Crystal	Case	Functional	Remark	Result
hydroxylated (-111) face of monoclinic-phase HfO2 bearing 2.3 terminal and 2.3 bridging OH groups per square nanometer	F atom (bonded to Xe, and to Hf of the surface) of intact adsorbed XeF2, surface concentration Γ = 0.76 nm⁻²	HSE06 ΔSCF on r2SCAN+rVV10 geometries	its lab check passed, but had no case like this; at best metastable, as a reacted form is lower; less sure, as electrons probably drifted into a level that the hole pulls down	BE(F 1s) relative to E_vac of the surface prior to adsorption (single-line experimental calibration) 690.59 eV
clean NiSi(010) slab (Miller indices referred to the Pnma cell with b shortest)	F atom (in CH2F; bonded to C) of reacted CH2F2 (split into CH2F (on Si) and F (on Si)), surface concentration Γ = 0.89 nm⁻²	r2SCAN ΔSCF on r2SCAN+rVV10 geometries	its lab check passed, but had no case like this; the thin slab distorts; the surface is metastable, as it has a lower form; other products may be lower	F 1s XPS peak position on a Fermi-referenced binding-energy scale calibrated with one measured line 685.41 eV
clean Ge(100)-p(2×2) surface with asymmetric dimers	F atom (bonded to Ge of the surface; F-surface Ge 1.76 Å) of reacted XeF2 (split into Xe (with no bond to the surface) and 2 × F (on Ge)), surface concentration Γ = 0.78 nm⁻²	PBEsol ΔSCF on r2SCAN+rVV10 geometries	its lab check passed, but had no case like this; other products may be lower	BE(F 1s) relative to E_vac of the surface prior to adsorption (single-line experimental calibration) 688.89 eV
low-cristobalite SiO2 (101) facet carrying trimethylsilyloxy groups at 2.4/nm² and OH at 2.4/nm²	F atom (bonded to C of the surface) of reacted ClF3 (split into CH3Cl (with CH3 from the slab, with no bond to the surface), CH3F (with CH3 from the slab, with no bond to the surface) and 2 × F (on Si)), surface concentration Γ = 0.61 nm⁻²	r2SCAN ΔSCF on r2SCAN+rVV10 geometries	its lab check passed, but had no case like this; one of several forms of this termination; other products may be lower	BE(F 1s) relative to E_vac of the surface prior to adsorption (single-line experimental calibration) 691.59 eV
bare α-Al2O3(0001)	F atom (bonded to C; one of 7 alike) of intact adsorbed octafluorocyclobutane, coverage 0.73 per nm²	HSE06 ΔSCF on r2SCAN+rVV10 geometries	its lab check passed, but had no case like this; less sure, as electrons probably drifted into a level that the hole pulls down	BE(F 1s) relative to E_vac of the surface prior to adsorption (single-line experimental calibration) 694.72 eV
clean (111) surface of iridium	F atom (bonded to Ir of the surface) of the adsorbed product of the step MoF6 → MoF5* + F*, surface concentration Γ = 0.98 nm⁻²	RPBE ΔSCF on r2SCAN+rVV10 geometries	its lab check passed, but had no case like this; the product may have lower forms	F 1s XPS peak position on a Fermi-referenced binding-energy scale calibrated with one measured line 681.83 eV
β-Si3N4(0001) with 6.0 NH2 and 6.0 NH per nm²	F atom (in F5H5HfN3W; bonded to W; accepting an H bond from N; one of 3 alike) of the adsorbed product of the step Hf-N-H* + WF6 → Hf-N-WF5* + HF (earlier: HfCl4 binds at N-H and loses Cl as HCl, then NH3 replaces the grafted group's Cl with NH2, releasing HCl (three times)), coverage 0.67 per nm²	HSE06 ΔSCF on r2SCAN+rVV10 geometries	its lab check passed, but had no case like this; the product may have lower forms	BE(F 1s) relative to E_vac of the surface prior to adsorption (single-line experimental calibration) 688.99 eV
Cl/Si(100)-(2×1) (1 ML, one Cl per dimer atom)	F atom (in F4Hf; bonded to Hf, and to Si of the surface) of reacted HfF4 (turned into ClF4Hf (with Cl from the slab, on Si)), surface concentration Γ = 0.85 nm⁻²	r2SCAN ΔSCF on r2SCAN+rVV10 geometries	its lab check passed, but had no case like this; other products may be lower	BE(F 1s) relative to E_vac of the surface prior to adsorption (single-line experimental calibration) 691.97 eV
bare, unpassivated (001) surface of the C54 polymorph of TiSi2	F atom (bonded to H, and to Ti of the surface) of intact adsorbed HF, surface concentration Γ = 0.64 nm⁻²	PBEsol ΔSCF on r2SCAN+rVV10 geometries	its lab check passed, but had no case like this; the thin slab distorts; the surface is metastable, as it has a lower form	F 1s XPS peak position on a Fermi-referenced binding-energy scale calibrated with one measured line 686.68 eV
clean (110) surface of NiAl	F atom (bonded to Ta, and to Al of the surface; one of 2 alike) of intact adsorbed TaF5, surface concentration Γ = 1.08 nm⁻²	RPBE ΔSCF on r2SCAN+rVV10 geometries	its lab check passed, but had no case like this	F 1s XPS peak position on a Fermi-referenced binding-energy scale calibrated with one measured line 684.96 eV
(0001)-oriented AlN with three-quarters of a monolayer of fluorine atoms, referenced to the topmost aluminum layer	surface F atom (bonded to Al, and to Hf of the adsorbate; 0.2 Å below the adsorbate-free surface's top heavy atom; one of 2 alike) beside intact adsorbed HfCl4, surface concentration Γ = 1.00 nm⁻²	r2SCAN ΔSCF on r2SCAN+rVV10 geometries	its lab check passed, but had no case like this; the slab has an unscreened polarization field; the slab's own field lowers the top's lines by roughly 0.55 eV against the substrate's; a bond of the surface opens	BE(F 1s) relative to E_vac of the surface prior to adsorption (single-line experimental calibration) 692.48 eV
clean (110) surface of RuAl	F atom (bonded to C) of intact adsorbed CF, surface concentration Γ = 1.00 nm⁻²	r2SCAN ΔSCF on r2SCAN+rVV10 geometries	its lab check passed, but had no case like this; at best metastable, as a reacted form is lower	F 1s XPS peak position on a Fermi-referenced binding-energy scale calibrated with one measured line 685.98 eV
gaseous gallium trifluoride (GaF3)	F atom (bonded to Ga; one of 3 alike), molecule in vacuo	PBEsol ΔSCF on r2SCAN+rVV10 geometries	its lab check passed, but lacked some of these elements	fluorine 1s ionisation energy referred to the vacuum level and calibrated against one measured line 692.83 eV; F 1s core-electron binding energy shift (ΔCEBE) relative to F bound to H in an isolated HF molecule -1.48 eV
gaseous fluorotrimethylsilane (SiMe3F)	F atom (bonded to Si), molecule in vacuo	r2SCAN ΔSCF on r2SCAN+rVV10 geometries	-	fluorine 1s ionisation energy referred to the vacuum level and calibrated against one measured line 691.86 eV; F 1s core-electron binding energy shift (ΔCEBE) relative to F bound to H in an isolated HF molecule -2.45 eV; initial-state component of the F 1s binding energy shift with respect to F bound to H in gaseous HF -0.81 eV; electronic relaxation part of the fluorine 1s XPS shift, referenced to F attached to H in HF vapour -1.64 eV
(0001)-oriented GaN with three-quarters of a monolayer of fluorine atoms, referenced to the topmost gallium layer	surface F atom (bonded to Ga; level with the surface's top heavy atom; one of 3 alike)	HSE06 ΔSCF on r2SCAN+rVV10 geometries	its lab check passed, but had no case like this; the slab has an unscreened polarization field	fluorine 1s ionisation energy referred to the vacuum level and calibrated against one measured line 690.45 eV
H/Ru(0001) (1 ML, fcc hollow)	F atom (in HF, which has no bond to the surface; bonded to H) of reacted atomic F (turned into HF (with H from the slab, with no bond to the surface)), surface concentration Γ = 0.99 nm⁻²	RPBE ΔSCF on r2SCAN+rVV10 geometries	its lab check passed, but had no case like this; other products may be lower; a charge-transfer final state, so the main line may lie higher	F 1s XPS peak position on a Fermi-referenced binding-energy scale calibrated with one measured line 684.92 eV
bare a-InGaZnO4 surface	F atom (in a molecule with no bond to the surface; bonded to C; one of 3 alike) of intact adsorbed CHF3, surface concentration Γ = 0.86 nm⁻²	r2SCAN ΔSCF on r2SCAN+rVV10 geometries	its lab check passed, but had no case like this; one small patch, and a learned potential made the glass	BE(F 1s) relative to E_vac of the surface prior to adsorption (single-line experimental calibration) 694.21 eV
Si-terminated bare CoSi2(111) surface (outermost trilayer Si-Co-Si)	F atom (bonded to Si of the surface; one of 2 alike) of reacted F2 (split into 2 × F (on Si)), surface concentration Γ = 0.91 nm⁻²	RPBE ΔSCF on r2SCAN+rVV10 geometries	its lab check passed, but had no case like this; other products may be lower	F 1s XPS peak position on a Fermi-referenced binding-energy scale calibrated with one measured line 684.76 eV
clean monoclinic ZrO2(-111) slab	F atom (bonded to Zr of the surface; one of 2 alike) of reacted NF3 (split into NO (with O from the slab, with no bond to the surface) and 3 × F (on Zr)), surface concentration Γ = 0.75 nm⁻²	HSE06 ΔSCF on r2SCAN+rVV10 geometries	its lab check passed, but had no case like this; other products may be lower	BE(F 1s) relative to E_vac of the surface prior to adsorption (single-line experimental calibration) 689.26 eV
clean (110) surface of molybdenum	F atom (bonded to C; one of 3 alike) of intact adsorbed CF3COOH, surface concentration Γ = 0.89 nm⁻²	PBEsol ΔSCF on r2SCAN+rVV10 geometries	its lab check passed, but had no case like this	F 1s XPS peak position on a Fermi-referenced binding-energy scale calibrated with one measured line 687.61 eV
clean (110) surface of tungsten	F atom (bonded to Si, and to W of the surface; F-Si 1.70 Å, F-surface W 2.22 Å) of intact adsorbed SiF4, surface concentration Γ = 0.88 nm⁻²	RPBE ΔSCF on r2SCAN+rVV10 geometries	its lab check passed, but had no case like this; partly dissociated, with a bond stretched by over 18%; at best metastable, as a reacted form is lower	F 1s XPS peak position on a Fermi-referenced binding-energy scale calibrated with one measured line 685.71 eV
4H-SiC(0001), with one OH on each top Si atom	F atom (bonded to Si of the surface; accepting an H bond from O) of reacted F2 (split into F (on Si) and HF (with H from the slab, with no bond to the surface)), coverage 1.02 per nm²	r2SCAN ΔSCF on r2SCAN+rVV10 geometries	an idealized termination; other products may be lower	BE(F 1s) relative to E_vac of the surface prior to adsorption (single-line experimental calibration) 690.85 eV
fluorinated wurtzite ZnO(0001), with 5.6 bridging F per nm²	surface F atom (bonded to 3 Zn; level with the surface's top heavy atom; one of 6 alike)	PBEsol ΔSCF on r2SCAN+rVV10 geometries	its lab check passed, but had no case like this; the slab has an unscreened polarization field	fluorine 1s ionisation energy referred to the vacuum level and calibrated against one measured line 689.44 eV
fluorinated MgO(111), with 13.1 bridging F per nm²	surface F atom (bonded to 3 Mg, and to Al of the adsorbate; 0.2 Å above the adsorbate-free surface's top heavy atom) beside intact adsorbed AlCl3, surface concentration Γ = 1.09 nm⁻²	HSE06 ΔSCF on r2SCAN+rVV10 geometries	its lab check passed, but had no case like this	BE(F 1s) relative to E_vac of the surface prior to adsorption (single-line experimental calibration) 692.98 eV
fluorinated β-Ga2O3(010), with 2.9 terminal F and 8.7 bridging F per nm²	surface F atom (bonded to Ga; level with the surface's top heavy atom; one of 4 alike)	r2SCAN ΔSCF on r2SCAN+rVV10 geometries	its lab check passed, but had no case like this; the surface is metastable, as it has a lower form	fluorine 1s ionisation energy referred to the vacuum level and calibrated against one measured line 690.63 eV
SiO2 layer on the 4H-SiC(11-20) surface	added F atom (bonded to 1 Si at 1.60 Å; 0.4 Å into the amorphous SiO2 from the interface) at a Si dangling bond (backed by three C) with added F (charge 0; 0.2 Å into the 4H-SiC from the interface) in a stack	HSE06 ΔSCF	atoms' shifts narrowly missed their lab check; one small model of the interface	F 1s binding energy relative to the 4H-SiC valence band maximum, calibrated to one measured line 684.25 eV
gaseous sulfur hexafluoride (SF6)	F atom (bonded to S; one of 6 alike), molecule in vacuo	r2SCAN ΔSCF on r2SCAN+rVV10 geometries	-	fluorine 1s ionisation energy referred to the vacuum level and calibrated against one measured line 694.88 eV; F 1s core-electron binding energy shift (ΔCEBE) relative to F bound to H in an isolated HF molecule 0.57 eV; initial-state component of the F 1s binding energy shift with respect to F bound to H in gaseous HF 2.03 eV; electronic relaxation part of the fluorine 1s XPS shift, referenced to F attached to H in HF vapour -1.46 eV
clean (100) surface of TiN	F atom (in C4F5; bonded to C, and to Ti of the surface) of reacted hexafluorobutadiene (split into C4F5 (on Ti) and F (on Ti)), surface concentration Γ = 0.86 nm⁻²	RPBE ΔSCF on r2SCAN+rVV10 geometries	its lab check passed, but had no case like this; other products may be lower	F 1s XPS peak position on a Fermi-referenced binding-energy scale calibrated with one measured line 687.34 eV
Al2O3 on SiO2 (both amorphous)	added F atom (bonded to 2 Al at 1.74 to 1.80 Å with an angle of 105°; 1.1 Å into the amorphous Al2O3 from the interface) at an O vacancy with added F (charge -1; 1.1 Å into the amorphous Al2O3 from the interface) in a stack	r2SCAN ΔSCF on HSE06 geometries	atoms' shifts narrowly missed their lab check; one small model of the interface; atoms move off their sites	F 1s core-level binding energy referenced to the a-Al2O3 VBM (calibrated against one experimental line) 683.90 eV